DFT results

As measured, ZrSi (phase not stated) has a formation enthalpy of -155 kJ/mol (298 K).
Task: estimate the DFT (PBE) result for zirconium monosilicide (Cmcm).
Answer: E_f -0.50 eV atom⁻¹

Task: estimate the PBE+rVV10L result for TaVN2 (P-6) (remark: doubtful: it includes the strain energy of another functional's geometry).
Answer: E_f -1.13 eV atom⁻¹

Task: estimate the r2SCAN meta-GGA result for Ca2NiH4 (Cmmm).
Answer: E_f -0.46 eV atom⁻¹

Task: estimate the PET-OMAD-S (machine-learned potential) result for thallium lead triiodide (Pm-3m).
Answer: E_f -0.58 eV atom⁻¹

Task: estimate the MACE-MPA-0 (machine-learned potential) result for MoGeHf (I4mm).
Answer: E_f -0.30 eV atom⁻¹

Task: estimate the DFT-LDA result for CuCo2GaO4 (C2/m).
Answer: E_f -1.23 eV atom⁻¹

Q: What does DFT (PBEsol) give for BiRuAl2O6 (R3)?
A: The E_f is -1.95 eV atom⁻¹.

Task: estimate the r2SCAN meta-GGA result for Ti2MoN3 (P-3m1) (remark: doubtful: it includes the strain energy of another functional's geometry).
Answer: E_f -1.40 eV atom⁻¹

Task: estimate the r2SCAN meta-GGA result for BaCaTi2O6 (P4/mmm) (remark: doubtful: it includes the strain energy of another functional's geometry).
Answer: E_f -3.41 eV atom⁻¹

Experimentally, WO3 (Pm-3m) has a formation enthalpy of -843 kJ/mol (ReO3 type).
Task: estimate the r2SCAN meta-GGA result for cubic tungstia.
Answer: E_f -2.22 eV atom⁻¹

Q: What does SevenNet-0 (machine-learned potential) give for Ag2ZnSnTe4 (Aem2)?
A: The E_f is -0.22 eV atom⁻¹.

Task: estimate the DFT (PBEsol) result for Ga2AlAs3 (Cm) (Cm order with 50% unlike pairs) (remark: doubtful: it includes the strain energy of another functional's geometry).
Answer: E_f -0.35 eV atom⁻¹

Q: What does MACE-MPA-0 (machine-learned potential) give for B2CoNi (P4/mmm)?
A: The E_f is -0.10 eV atom⁻¹.

Task: estimate the DFT (PBEsol) result for SnMoSe4 (P3m1) (remark: doubtful: it includes the strain energy of another functional's geometry).
Answer: E_f -0.30 eV atom⁻¹

Task: estimate the PET-OMat-S (machine-learned potential) result for DyY (P-6m2).
Answer: E_f 0.00 eV atom⁻¹

Task: estimate the MACE-MPA-0 (machine-learned potential) result for La2RuGaO6 (P4/mmm).
Answer: E_f -2.44 eV atom⁻¹